r2SCAN+rVV10 predicts that HCl adsorbed on Si(111), with one F on each top Si atom (coverage 0.87 per nm², intact) (remark: an idealized termination) has a net Bader charge on the adsorbate of 0.01 e and a vacuum level shift on adsorption of 0.16 eV.
ωB97M(2)//PBE0-D3(BJ) predicts that the gas-phase reaction BiCl2(NHMe) → BiCl2 + NHMe (remark: not checked against measurements) has a bond dissociation enthalpy at 298 K of 216.4 kJ/mol.